Simulation summary

With SevenNet-0 (machine-learned potential), we obtain for Ba6MgPbO2 (space group Fm-3m) an E_f of -1.26 eV/atom.